Computed values

1. copper zinc tin sulfide (I-4, No. 82), -0.8% biaxial strain parallel to (001): GGA-PBEsol strain component in the direction normal to (001) 1.025 %
2. HfZrTi2O8 (I-4), -1.2% biaxial strain in the (001) plane: GGA-PBE strain component in the direction normal to (001) 0.958 %
3. CdHgSe2 (P-4m2, No. 115), -1.5% biaxial strain parallel to (001): GGA-PBE strain component in the direction normal to (001) 2.105 %
4. MnCoNi6 (P4/mmm, No. 123), +1.5% biaxial strain parallel to (001): GGA-PBE strain component in the direction normal to (001) -1.643 %